Simulation summary

Q: What does DFT-PBEsol give for Br5 Pb4 Sb1 (space group No. 12)?
A: The heat of formation is -0.76 eV per atom.

Q: What does GLLB-SC give for HfZrSn2S8 (space group C2/m) (-1.2% biaxial strain in the (001) plane)?
A: The calculated min. direct gap is 1.307 eV.

Task: estimate the PBEsol+D3(BJ) result for LiCaH3 (space group Pm-3m).
Answer: elastic constant C44 59.11 GPa, Hill-averaged Poisson ratio 0.082, longitudinal sound speed in the polycrystalline material 8.579 km s⁻¹, polycrystalline transverse sound velocity 5.790 km s⁻¹ and Debye temperature (elastic) 916.8 K

Q: What does DFT (r2SCAN) give for intermetallic PtCu₃ (space group No. 129)?
A: The a-axis lattice constant is 2.723 angstrom, the c is 13.50 angstrom, the mass density is 12.80 g cm⁻³, the average nearest-neighbor distance is 2.519 angstrom, the shortest Pt–neighbor distance in the first coordination shell is 2.622 angstrom and the largest Pt–ligand distance in the first coordination shell is 2.827 angstrom.

Task: estimate the PBEsol+D3(BJ) result for the mercury gallium chloride HgGaCl₄ (space group No. 2) (at 2 gigapascals).
Answer: volume 21.8 A^3/atom

Task: estimate the Stillinger-Weber (force field) result for Hg5 Se3 Te3 Zn1 (space group No. 156).
Answer: bulk modulus B_0 49 GPa

Task: estimate the DFT (r2SCAN) result for Ag1 Ge1 Li1 Te4 Zn1 (space group No. 82).
Answer: heat of formation -0.40 eV per atom

Task: estimate the DFT (r2SCAN) result for ScInGaCrO6 (space group R3).
Answer: volume 10.9 A^3/atom

Q: What does DFT-PBEsol give for the lithium bismuth oxide Li₃BiO₄ (space group No. 121)?
A: The G_Hill is 24.36 GPa, the Hill Young's modulus E_H is 64.33 GPa, the elastic constant C11 is 71.86 GPa, the elastic constant C12 is 55.45 GPa and the elastic constant C13 is 52.25 GPa.

Q: What does PET-OMAD-S (machine-learned potential) give for PtLi8 (space group I4/mmm)?
A: The G_Hill is 11.75 GPa, the Hill Young's modulus E_H is 29.75 GPa, the elastic constant C11 is 40.89 GPa, the elastic constant C12 is 10.88 GPa, the elastic constant C13 is 11.68 GPa and the elastic constant C33 is 40.15 GPa.

Q: What does BLYP give for BaVCl6 (space group R-3) (spins 120° spiral)?
A: The largest local spin magnetic moment μ_spin is 0.888 μ_B and the energy relative to the ferromagnetically initialized solution is 6.083 meV per V atom.

Q: What does HSE06+D3(BJ) give for F2 Xe1 (space group No. 225) (remark: doubtful: it includes the strain energy of another functional's geometry)?
A: The heat of formation is 0.67 eV per atom.
In experiments on F2 Xe1 (solid, I4/mmm), the formation enthalpy is -162.8 kJ/mol (298.15 K).

Q: What does revTPSS give for K2MoOCl5 (space group I4mm) (-3% uniaxial strain along [100])?
A: The largest local spin magnetic moment μ_spin is 0.840 μ_B.

Task: estimate the DFT-PBEsol result for a sheet of GeBiSbSe4.
Answer: CBM effective mass 0.12 m_0

Q: What does PET-OMat-S (machine-learned potential) give for W4AlGeC2 (space group P-6m2) (remark: without LO-TO splitting)?
A: The highest phonon wavenumber at q = 0 (without LO–TO splitting) is 582 cm^-1.

Task: estimate the HSE12s result for L12 HfPt3 (space group Pm-3m).
Answer: Hill-averaged Poisson ratio 0.288, longitudinal sound speed in the polycrystalline material 4.596 km s⁻¹, polycrystalline transverse sound velocity 2.508 km s⁻¹ and Debye temperature (elastic) 330.8 K

Q: What does CAM-B3LYP give for the sodium aluminum gallium fluoride Na₄AlGaF₁₀ (space group No. 12) (+5.4% shear deformation between [100] and [010])?
A: The calculated VBM–CBM gap is 11.31 eV.

Q: What does DFT-PBEsol give for intermetallic V₂RhPd (space group No. 123)?
A: The Debye temperature (elastic) is 471.9 K.

Q: What does Stillinger-Weber (force field) give for Hg5 S1 Se1 Te3 (space group No. 160) (biaxially strained by -0.8% in the (0001) plane)?
A: The volume is 30.4 A^3/atom.

Q: What does DFT (r2SCAN) give for Ti3Co13 (space group P-6m2) (at 4 GPa) (remark: doubtful)?
A: The volume is 11.2 A^3/atom.

Q: What does DFT (LDA) give for intermetallic NpSn₃ (space group No. 221) (+4.5% (001) biaxial strain, out-of-plane dimension fixed)?
A: The magnetic moment per atom is 0.00 μB per atom.

Q: What does rVV10 give for C14H16Cu2N8S4 (space group P-1) (at 0.5 GPa)?
A: The largest local spin magnetic moment μ_spin is 0.449 μ_B.

Q: What does SCAN give for a 2D sheet of Bi1 Cl1 O1?
A: The ionization potential is 7.74 eV.

Task: estimate the DFT-PBEsol result for the platinum nickel germanide Pt₃Ni₃Ge₄ (space group No. 8) (at 2.5 gigapascals).
Answer: N(E) within ~0.2 eV of E_F 0.418 states/eV per atom